DFT results

When Sc4PtGe3 (space group Pmm2) is calculated with DFT-r2SCAN, the mean atoms-in-molecules (AIM) charge on Sc is 1.55 e, the mean atoms-in-molecules (AIM) charge on Pt is -1.99 e and the mean atoms-in-molecules (AIM) charge on Ge is -1.41 e.